compound; symmetry; functional; net magnetic moment μ [μB per atom]
MnFeTi4O8; F-43m; PBEsol; 0.50